When beryllium- and silicon-codoped wurtzite AlN, with 4.17% and 4.17% of cation sites occupied, respectively (relaxed lattice parameters and positions (zero stress), one Al₄₄Be₂Si₂N₄₈ SQS, no configurational averaging) is calculated with HSE (remark: the same calculation in r2SCAN+rVV10 missed its lab check), the electromechanical coupling kt² is 6.5 %. We ran HSE on wurtzite AlN with Mg on 25% of the cation sites and Ta on 12.5% of the cation sites (stress-free, one quasi-random Al30Mg12Ta6N48 cell) (remark: the same calculation in r2SCAN+rVV10 missed its lab check) and found that its electromechanical coupling kt² is 15.4 %. When wurtzite Al0.75Sc0.25N with Ca on 8.33% of the cation sites and Zr on 8.33% of the cation sites (stress-free, one quasi-random Al28Sc12Zr4Ca4N48 cell) is calculated with r²SCAN (remark: the same calculation in r2SCAN+rVV10 missed its lab check), the electromechanical coupling kt² is 20.6 %. When lithium- and boron-codoped wurtzite ZnO, with 25% and 25% of cation sites occupied, respectively (relaxed lattice parameters and positions (zero stress), one Zn₂₄Li₁₂B₁₂O₄₈ SQS, no configurational averaging) is calculated with r²SCAN (remark: not checked against measurements), the electromechanical coupling kt² is 7.0 %.